Computed values

YZrCl2 (R3m, no. 160), sheet, 2L
functional: r2SCAN+D3(BJ)
cleavage energy: 0.3 J/m²

K5SnAs3 (P2_1/c, no. 14), v(As)^× (6-fold site), 36-atom supercell, referenced to the pure elements
functional: PET-OMat-S (machine-learned potential)
formation energy: 1.5 eV

Bi4Se3Te3 (Cm, no. 8), Si(Bi) (site 3 of 4), substitution level 1/12
functional: rVV10
remark: doubtful: the moment doesn't fit the electron count, so bands are partly filled on this k-mesh
net spin moment of the cell: 0.778 μB
largest spin moment on one atom: 0.139 μB

CoFe (R-3m, no. 166), (11-20) facet, film thickness 5.0 Å
functional: GGA-PBEsol
surface energy: 2.7 J/m²